Q: What does HSE06-D3(BJ)//r²SCAN+rVV10 give for RuO4 adsorbed on a full inhibitor layer of (dimethylamino)trimethylsilane (bound by SiMe3(NMe2) + H* → SiC3H9* + C2H7N; 2.8 per nm²) on a-SiO2 with a surface OH coverage of 4.1 per nm² (in-plane cell area 1.45 nm²) (remark: not checked against measurements; one patch of a glass that a learned potential made; the slab has a lower form)?
A: The energy change on adsorption of the intact molecule (negative if bound) is -0.40 eV.